DFT results

Q: What does AM05 give for a neutral vacant oxygen site (VO) in wurtzite zinc monoxide (No. 186) (36-atom cell, Zn-rich) (remark: doubtful: it includes the strain energy of another functional's geometry)?
A: The defect formation energy is 1.45 eV.

Q: What does PET-MAD-S 1.6 (machine-learned potential) give for neutral hafnium on the niobium site (HfNb) in Hf3Nb2C5 (No. 12) (30-atom cell, from the pure elements)?
A: The defect formation energy is -0.84 eV.